Formula  System  Method  Remark  XPS chemical shift ΔEb of the Zn 2p level relative to its mean in the defect-free film [eV]
low-density a-InGaZnO4 model with ρ = 4.75 g·cm⁻³  Zn atom (neighbours O at 1.89, 1.94 and 2.16 Å; H at 1.82 Å; nearest metal Zn at 2.83 Å; 1.82 Å from the defect) at an O vacancy holding two H (charge 0; as two H on metals; the missing O was bonded to 1 In and 3 Zn; nearest metals Zn at 1.9 Å, In at 2.0 Å, Zn at 2.1 Å, Zn at 2.9 Å and Zn at 3.1 Å)  HSE06 ΔSCF on r2SCAN geometries  not checked against measurements; a learned potential made the glass  0.43